α-cristobalite SiO2 | PBEsol | cell length a 5.046 Å | lattice parameter c 7.038 Å [observed: a = 4.97, c = 6.93 Å (α-cristobalite, 298 K)]